Crystal  Symmetry  Functional  Elastic modulus C13 [GPa]  Elastic modulus C33 [GPa]  Elastic modulus C44 [GPa]  Polycrystalline Poisson's ratio ν (Hill average)  Longitudinal wave speed c_L in a polycrystal [km/s]  Shear sound speed (polycrystalline) [km/s]
As2CsKPb2  P3m1  r2SCAN  14.39  32.31  14.22  0.257  2.681  1.534
Al4SnSb2Se  I-42m  r2SCAN  39.06  82.04  38.66  0.261  4.837  2.751